Calculated properties

Ca2MoWO8 in I-4 was studied in DFT (PBEsol), where its arithmetic mean of the Voigt and Reuss shear moduli equals 33.64 GPa, its modulus of elasticity (Hill average) equals 88.77 GPa, its highest Γ-point phonon frequency of the simulation cell equals 902.5 1/cm, its CaMoO4–CaWO4 mixing energy (I41/a endmembers as reference) equals 0.193 meV/atom, its Hill-averaged Poisson ratio equals 0.320 and its polycrystalline longitudinal sound velocity equals 4.906 km/s.
HgZnSTe in R3m was studied in PET-OMat-S (machine-learned potential), where its arithmetic mean of the Voigt and Reuss shear moduli equals 19.05 GPa, its modulus of elasticity (Hill average) equals 50.08 GPa, its single-crystal elastic constant C11 equals 74.91 GPa, its single-crystal elastic constant C12 equals 31.55 GPa, its single-crystal elastic constant C13 equals 26.18 GPa and its single-crystal elastic constant C33 equals 87.39 GPa.